First-principles data

When SrZn3Al4 (P4/mmm) is calculated with DFT-PBEsol, the formation energy is -0.17 eV per atom. When Al3 As4 In2 P1 (I$\bar{4}$m2) (at a pressure of 8 GPa) is calculated with PBEsol+D3(BJ), the calculated smallest direct gap is 1.032 eV. We ran PBEsol+DMFT on TiZn2Si (C2/m) and found that its largest lasting moment of a d shell in the paramagnet is 0.106 μB, its largest instantaneous moment of a d shell is 1.694 μB and its mass enhancement of the quasiparticles is 1.140. We ran DFT-HSE06 on Ca4 O9 Ta2 (P6$_{3}$/m) and found that its calculated smallest direct gap is 6.346 eV. We ran DFT-HSE06 on Cs1 I3 Tl2 (P$\bar{3}$m1) and found that its calculated band gap is 3.41 eV. We ran DFT (LDA) on cubic inverse perovskite Sr$_{3}$GeO (remark: without LO-TO splitting) and found that its highest zone-center phonon frequency is 301 cm⁻¹. We ran vdW-DF3-opt1 on Cu1 Ge1 Zn1 (F$\bar{4}$3m) and found that its lowest optical phonon at the zone centre (negative if imaginary) is 146.0 cm⁻¹. We ran SCAN on Fe3 Mo1 Si2 (P4/mmm) (+1.6% strain applied along the [001] axis) and found that its density of states within about 0.2 eV of the Fermi level is 0.431 states/eV per atom. We ran DFT-HSE06 on Ag1 As1 Cu2 Te4 (I$\bar{4}$2m) (remark: doubtful) and found that its calculated smallest direct gap is 0.291 eV. When Ag1 Ga1 Zr4 (I422) is calculated with DFT-HSE06, the volume is 20.8 Å³ per atom. When Ni1 Pt3 (Pmmm) is calculated with MACE-MPA-0 (machine-learned potential), the formation energy is -0.04 eV per atom. We ran WC on PbZn3TeSSe2 (Cm) and found that its calculated band gap is 0.95 eV. When As1 Ga2 In4 P3 Sb2 (P1) is calculated with PET-OMAD-S (machine-learned potential), the longitudinal speed of sound in a polycrystal is 4.163 km/s, the transverse speed of sound in a polycrystal is 2.229 km/s and the elastic Debye temperature is 248.2 K. When Al1 As3 Ga1 In2 P1 (Cm) is calculated with B3PW91, the calculated smallest direct gap is 1.555 eV. When Au4 Br1 Cl1 K6 (I4/mmm) is calculated with GW (G0W0 from r2SCAN), the calculated band gap is 1.39 eV. We ran r2SCAN+SOC on C1 N1 Nb4 P2 (P$\bar{3}$m1) and found that its density of states within about 0.2 eV of the Fermi level is 0.429 states/eV per atom.